Simulation summary

DFT (r2SCAN) gives Ca2AgSi (Imma) a heat of formation of -0.43 eV/atom.
r2SCAN+rVV10 predicts that Zr2ReTc (Fm-3m, #225) has a heat of formation of -0.31 eV/atom.
DFT (r2SCAN) predicts that LiRaAl4O6N (P6_3mc, #186) has a heat of formation of -2.89 eV/atom.
DFT (r2SCAN) predicts that ZrNiAl-type HfRuP has a heat of formation of -1.14 eV/atom.